SevenNet-l3i5 (machine-learned potential) predicts that the neutral iodine vacancy (VI) in orthorhombic EuBrI (Pnma, orthorhombic) (vs. pure elements, 24 atoms/cell) has a formation energy of 1.68 eV.